Calculated properties

Within TASK on r2SCAN geometries, AlN (P63mc) with Sn on 6.25% of the Al sites (3.0×10²¹ cm⁻³) (periodic array of neutral dopants, at the undoped r2SCAN lattice, no spin-orbit coupling) (remark: not checked against measurements; its carriers are neither clearly free nor bound) is found to have a mean energy of the majority-spin Sn p level in the conduction band (above the valence band edge) of 6.09 eV, a bottom of the majority-spin Sn p level in the conduction band (above the valence band edge) of 5.66 eV, a top of the majority-spin Sn p level in the conduction band (above the valence band edge) of 6.96 eV, a filling of the majority-spin Sn p level in the conduction band of 0.0 % and a share on Sn of the majority-spin Sn p level in the conduction band of 37 %.